First-principles data

Calculations on a cubic CoGa(111) contact to M'-GdTaO<sub>4</sub>(010) with r2SCAN+rVV10 with HSE06 band edges (remark: this method failed a lab check: a barrier's change between two metals on one substrate; 4f levels left out) yield an electron barrier of 1.10 eV and a hole barrier of 4.50 eV.

With r2SCAN+rVV10 with HSE06 band edges, we obtain for a face-centered cubic silver(100) contact to orthorhombic calcium hydride (001), lattice match 3 (remark: this method failed a lab check: a barrier's change between two metals on one substrate) an electron barrier of 1.61 eV and a hole barrier of 2.52 eV.

With r2SCAN+rVV10 with HSE06 band edges, we obtain for P6/mmm ScB2(0001) on P63mc CdSe(10-10) (remark: this method failed a lab check: a barrier's change between two metals on one substrate) an electron barrier of -0.371 eV and a hole barrier of 1.83 eV.

Calculations on PtSi on InGaAs2(110) with r2SCAN with HSE06 band edges (remark: this method failed a lab check: a barrier's change between two contacts on one III–V crystal; this method failed a lab check: a barrier's change between two nitrides or other such compounds on Si or Ge) yield an electron barrier of -0.0453 eV and a hole barrier of 0.564 eV.

With r2SCAN+rVV10 with HSE06 band edges, we obtain for P6/mmm BaAg5(11-21) on Pnma YScO3(110) (remark: this method failed a lab check: a barrier's change between two metals on one substrate) an electron barrier of 2.65 eV and a hole barrier of 3.65 eV.

Calculations on a hexagonal ruthenium(0001) contact to tetragonal Ba<sub>4</sub>As<sub>2</sub>O(110) with r2SCAN+rVV10 with HSE06 band edges (remark: this method failed a lab check: a barrier's change between two metals on one substrate) yield an electron barrier of 0.790 eV and a hole barrier of 0.342 eV.

Calculations on a C40 niobium digermanide (0001) contact to cubic indium arsenide (111)A with r2SCAN+rVV10 with HSE06 band edges (remark: this method failed a lab check: a barrier's change between two metals on one substrate) yield an electron barrier of -0.0889 eV and a hole barrier of 0.380 eV.

With r2SCAN+rVV10 with HSE06 band edges, we obtain for a hexagonal titanium(0001) contact to rhombohedral gallium fluoride (10-11) (remark: this method failed a lab check: a barrier's change between two metals on one substrate) an electron barrier of 0.202 eV and a hole barrier of 7.56 eV.

Calculations on a-Al<sub>0.5</sub>La<sub>0.5</sub>O<sub>1.29</sub>N<sub>0.14</sub> on a gallium nitride substrate with r2SCAN with hybrid band edges (remark: a learned potential made the glass; this method failed a lab check: barrier for electrons) yield an electron barrier of 2.15 eV.

Calculations on Fm-3m Au(111) on R-3m Sr3V2O8(0001) with r2SCAN+rVV10 with HSE06 band edges (remark: this method failed a lab check: a barrier's change between two metals on one substrate) yield an electron barrier of 3.61 eV and a hole barrier of 1.62 eV.

Calculations on a hexagonal scandium diboride (10-11) contact to monoclinic strontium pyroborate (001) with r2SCAN+rVV10 with HSE06 band edges (remark: this method failed a lab check: a barrier's change between two metals on one substrate) yield an electron barrier of 1.71 eV and a hole barrier of 4.46 eV.

With r2SCAN+rVV10 with HSE06 band edges, we obtain for Pm-3m MgAu(100) on P21/c La2SiO5(010) (remark: this method failed a lab check: a barrier's change between two metals on one substrate) an electron barrier of 1.37 eV and a hole barrier of 4.87 eV.

With r2SCAN+rVV10 with HSE06 band edges, we obtain for niobium(110)/strontium oxide (001) an electron barrier of 0.779 eV.

With r2SCAN+rVV10 with HSE06 band edges, we obtain for Fm-3m ScSe(100) on F-43m GaN(110) (remark: this method failed a lab check: a barrier's change between two metals on one substrate) an electron barrier of 0.738 eV and a hole barrier of 2.27 eV.

Calculations on a hexagonal tungsten carbide (10-10) contact to orthorhombic LiC(101) with r2SCAN+rVV10 with HSE06 band edges (remark: this method failed a lab check: a barrier's change between two metals on one substrate) yield an electron barrier of 3.09 eV and a hole barrier of 1.56 eV.

With r2SCAN+rVV10 with HSE06 band edges, we obtain for a titanium disilicide (021) (Cmcm) contact to rock-salt magnesium oxide (100) (remark: this method failed a lab check: a barrier's change between two metals on one substrate) an electron barrier of 3.15 eV and a hole barrier of 3.54 eV.

Calculations on a monoclinic hafnium tritelluride (001) contact to orthorhombic calcium hydride (011) with r2SCAN+rVV10 with HSE06 band edges (remark: this method failed a lab check: a barrier's change between two metals on one substrate) yield an electron barrier of 3.48 eV and a hole barrier of 0.651 eV.

Calculations on P42/mnm V8N(100) on I-42d CuGaTe2(110) with r2SCAN+rVV10 with HSE06 band edges (remark: this method failed a lab check: a barrier's change between two metals on one substrate) yield an electron barrier of 0.361 eV and a hole barrier of 0.839 eV.

With r2SCAN+rVV10 with HSE06 band edges, we obtain for P42/mnm TaO2(100) on Pnma CaTiO3(001) (remark: this method failed a lab check: a barrier's change between two metals on one substrate) an electron barrier of 0.235 eV and a hole barrier of 3.69 eV.

With r2SCAN+rVV10 with HSE06 band edges, we obtain for a hexagonal titanium(0001) contact to cubic carbon(111) (remark: this method failed a lab check: a barrier's change between two metals on one substrate) an electron barrier of 4.20 eV and a hole barrier of 1.10 eV.

Calculations on the hafnium disilicide/Ga<sub>2</sub>AsP(001) interface with r2SCAN with HSE06 band edges (remark: this method failed a lab check: a barrier's change between two contacts on one III–V crystal; this method failed a lab check: a barrier's change between two nitrides or other such compounds on Si or Ge) yield an electron barrier of 1.15 eV and a hole barrier of 0.663 eV.

Calculations on a-La<sub>0.5</sub>Ti<sub>0.5</sub>O<sub>1.5</sub>N<sub>0.17</sub> on a 4H-SiC substrate with r2SCAN with hybrid band edges (remark: a learned potential made the glass; this method failed a lab check: barrier for electrons) yield an electron barrier of -0.134 eV.

Calculations on a hexagonal rhenium(0001) contact to cubic cadmium sulfide (110), lattice match 3 with r2SCAN+rVV10 with HSE06 band edges (remark: this method failed a lab check: a barrier's change between two metals on one substrate) yield an electron barrier of -0.116 eV and a hole barrier of 2.23 eV.

Calculations on an orthorhombic Ru<sub>5</sub>Si<sub>3</sub>(010) contact to tetragonal magnesium silicon arsenide (110) with r2SCAN+rVV10 with HSE06 band edges (remark: this method failed a lab check: a barrier's change between two metals on one substrate) yield an electron barrier of 0.719 eV and a hole barrier of 1.04 eV.

Calculations on a cubic scandium monosulfide (100) contact to cubic magnesium selenide (100) with r2SCAN+rVV10 with HSE06 band edges (remark: this method failed a lab check: a barrier's change between two metals on one substrate) yield an electron barrier of 0.0746 eV and a hole barrier of 2.46 eV.

Calculations on P63/mmc C(0001) on P63mc AlN(10-10) with r2SCAN+rVV10 with HSE06 band edges (remark: this method failed a lab check: a barrier's change between two metals on one substrate) yield an electron barrier of 3.63 eV and a hole barrier of 2.01 eV.

Calculations on Ni2Si on GaSb(001) with r2SCAN with HSE06 band edges (remark: this method failed a lab check: a barrier's change between two contacts on one III–V crystal; this method failed a lab check: a barrier's change between two nitrides or other such compounds on Si or Ge) yield an electron barrier of 0.434 eV and a hole barrier of 0.103 eV.

Calculations on a-Hf<sub>0.7</sub>Mg<sub>0.3</sub>O<sub>1.7</sub> on a gallium nitride substrate with r2SCAN with hybrid band edges (remark: a learned potential made the glass; this method failed a lab check: barrier for electrons) yield an electron barrier of 1.87 eV.

With r2SCAN+rVV10 with HSE06 band edges, we obtain for an orthorhombic nickel monosilicide (111) contact to hexagonal Al<sub>5</sub>C<sub>3</sub>N(0001) (remark: this method failed a lab check: a barrier's change between two metals on one substrate) an electron barrier of 0.818 eV and a hole barrier of 1.48 eV.

With r2SCAN with HSE06 band edges, we obtain for the gold/AlGaSb<sub>2</sub>(001) interface (remark: this method failed a lab check: a barrier's change between two contacts on one III–V crystal; this method failed a lab check: a barrier's change between two nitrides or other such compounds on Si or Ge) an electron barrier of 0.540 eV and a hole barrier of 0.308 eV.

Calculations on osmium(0001)/calcium fluoride (110) with r2SCAN+rVV10 with HSE06 band edges yield an electron barrier of 4.59 eV.

Calculations on a trigonal Ni<sub>2</sub>In<sub>3</sub>(10-10) contact to tetragonal bismuth oxychloride (001) with r2SCAN+rVV10 with HSE06 band edges (remark: this method failed a lab check: a barrier's change between two metals on one substrate) yield an electron barrier of -0.330 eV and a hole barrier of 3.69 eV.